Simulation summary

When quadruple perovskite NdCu3Fe4O12 (at 300 K) is calculated with r2SCAN+U, the frequency below which heat is carried (50%) is 65 cm-1 and the frequency below which heat is carried (90%) is 192 cm-1.
We ran r2SCAN+U on Ca3Ge3Mo2O12 (Ia-3d, no. 230) (at 300 K) and found that its frequency below which heat is carried (50%) is 58 cm-1 and its frequency below which heat is carried (90%) is 155 cm-1.
We ran r2SCAN+U on RbCr(SO4)2 (P-3, no. 147) (at 300 K) and found that its frequency below which heat is carried (50%) is 68 cm-1.
When Sc2MoO6 (P42/mnm, no. 136) (at 300 K) is calculated with DFT-r2SCAN, the frequency below which heat is carried (50%) is 89 cm-1 and the frequency below which heat is carried (90%) is 242 cm-1.
When CuCrF6 (R-3, no. 148) (at 600 K) is calculated with r2SCAN+U, the frequency below which heat is carried (50%) is 92 cm-1 and the frequency below which heat is carried (90%) is 222 cm-1.
When Sr6Al7O16 (I-43d, no. 220) (at 300 K) is calculated with DFT-r2SCAN, the frequency below which heat is carried (50%) is 40 cm-1 and the frequency below which heat is carried (90%) is 73 cm-1.